Computed values

Crystal, Space group, Case, Method, Remark, Result, experiment
extra Mo atom in amorphous SiOₓ with x = 1.75, -, averaged over the lowest-energy site in each cell, r²SCAN+rVV10 on r²SCAN geometries, not checked against measurements; the glass is a bond-switching model, (2+/1+) level relative to the valence band maximum 0.69 eV; (1+/0) level relative to the valence band maximum 2.14 eV, -
silicon (Si), -, "S_Si-S_Si complex, total spin moment of 1 μB in the +1 charge state and 0 μB in the 0 charge state", r²SCAN, depends on the cell's size; this method missed its lab check, (1+/0) level relative to the valence band maximum 0.68 eV; (1+/0) level's depth below the conduction band minimum 0.10 eV, -
rutile titanium dioxide, -, "point defect Hg_Ti, total magnetic moment 0 μB for q = 0 and 1 μB for q = -1, metastable configuration at q = -1", r²SCAN, one charge is never the lowest (negative U); one charge would lose its carrier to a band; depends on the cell's size; this method missed its lab check, (0/1-) level relative to the valence band maximum 2.30 eV; (0/1-) level's depth below the conduction band minimum -0.08 eV, -
4H-silicon carbide, -, "point defect Al_C, C(h) site, total magnetization 1 μ_B (q = 0) and 0 μ_B (q = -1), metastable structure at q = -1", HISS, the same atoms are lower as another defect; this method missed its lab check, (0/1-) level relative to the valence band maximum 2.13 eV; (0/1-) level's depth below the conduction band minimum 1.55 eV, "SiC (4H, P63mc): defect level above the valence band = 0.23 eV (for Al, acceptor), defect level above the valence band = 0.24 eV (for Al, acceptor, activation energy, approximate)"
α-quartz silica, -, "Hf_Si-F_i complex, total magnetic moment 0 μB for q = +1 and 1 μB for q = 0, metastable configuration at q = 0", r²SCAN, it has rearranged away from the named sites; the same atoms are lower as another defect; one charge would lose its carrier to a band; this method missed its lab check, (1+/0) level relative to the valence band maximum -0.24 eV; (1+/0) level's depth below the conduction band minimum 6.85 eV, -
tetragonal germanium dioxide, -, point defect Fe_i, HSE06, a lower state may be missing; less sure for a partly filled d or f shell; a charge may not be stable; the host's gap may be too narrow; this method missed its lab check, (4+/3+) level relative to the valence band maximum 0.02 eV; (4+/3+) level's depth below the conduction band minimum 3.76 eV, -
gallium phosphide (GaP), -, "point defect v_Ga, total spin moment of 2 μB in the -1 charge state and 1 μB in the -2 charge state", HISS, this method missed its lab check, (1-/2-) level relative to the valence band maximum 1.08 eV; (1-/2-) level's depth below the conduction band minimum 1.46 eV, -
orthorhombic strontium bismuth tantalate, Cmc21, point defect Zn_Bi, HSE06, the host's gap is unsure; not checked against measurements, (2+/1-) level relative to the valence band maximum 1.11 eV; (2+/1-) level's depth below the conduction band minimum 2.65 eV, -
beta-Si3N4, P63/m, "P on Si's site next to P on Si's site, net spin 1 μB at charge +1 and 0 μB at charge 0, in a metastable form at charge +1", HISS, it has rearranged away from the named sites; one charge is never the lowest (negative U); this method missed its lab check, (1+/0) level relative to the valence band maximum 2.28 eV; (1+/0) level's depth below the conduction band minimum 4.34 eV, -
tetragonal barium titanate, -, "point defect Se_O, Wyckoff 1b site, 2-fold coordinated by Ti, mean neighbour distance 2.05 Å", HSE06, the perfect host is probably unstable at 0 K; the host's gap is unsure, (4+/2+) level relative to the valence band maximum 1.25 eV; (4+/2+) level's depth below the conduction band minimum 2.09 eV; (2+/0) level relative to the valence band maximum 1.50 eV; (2+/0) level's depth below the conduction band minimum 1.85 eV, -
HfZrO4, Pc, "Ga on Hf's site next to a vacancy of O, on the O site with 2 Hf + 1 Zr neighbours at a mean 2.11 Å, net spin 1 μB at charge -2 and 0 μB at charge -3", DD-r²SCAN, it has rearranged away from the named sites, (2-/3-) level relative to the valence band maximum 5.64 eV; (2-/3-) level's depth below the conduction band minimum 0.69 eV, -
monoclinic IGZO (InGaZnO4), P2/m, "Si_Ga-v_In complex, ordered-cation cell, In site, coordination number 6 (O), d_avg = 2.19 Å, M = 2 μB (q = 0), M = 1 μB (q = -1)", DD-r²SCAN, one charge is never the lowest (negative U); the same atoms are lower as another defect, (0/1-) level relative to the valence band maximum 1.69 eV; (0/1-) level's depth below the conduction band minimum 2.39 eV, -
single W atom adsorbed on free-standing monolayer 2H-WSe2 under −2% biaxial strain, -, -, dielectric-dependent range-separated hybrid r²SCAN, the same atoms are lower as another defect; such values missed their lab check, (1+/0) level relative to the valence band maximum 0.79 eV; (1+/0) level's depth below the conduction band minimum 1.88 eV; (+1/0) charge transition level relative to the vacuum level -4.91 eV, -
zinc blende Si0.5Ge0.5, -, "C_Si-v_Ge complex, ordered compound, not a random alloy, M_tot(q = -1) = 1 μB, M_tot(q = -2) = 0 μB", r²SCAN, the same atoms are lower as another defect; this method missed its lab check, (1-/2-) level relative to the valence band maximum 0.67 eV; (1-/2-) level's depth below the conduction band minimum 0.10 eV, -
monoclinic hafnium oxide, P21/c, "F_O-Ti_Hf complex, O site in a shell of 3 Hf, mean radius 2.08 Å, charge states 0 and -1 with net moments of 1 μB and 2 μB respectively", HISS, this method missed its lab check, (0/1-) level relative to the valence band maximum 5.46 eV; (0/1-) level's depth below the conduction band minimum 1.12 eV, -
aluminum nitride (AlN), -, "O_N-H_i complex, total spin moment of 1 μB in the +1 charge state and 0 μB in the 0 charge state", DD-r²SCAN, one charge is never the lowest (negative U), (1+/0) level relative to the valence band maximum 1.95 eV; (1+/0) level's depth below the conduction band minimum 4.69 eV, -